First-principles data

At the HSE12s level, LaCuAlSi2 [I-4m2] shows a theoretical energy band gap of 0.00 eV. According to LDA, NbPtGa [F-43m] (remark: without LO-TO splitting) has a highest phonon wavenumber at q = 0 (without LO–TO splitting) of 218 cm⁻¹.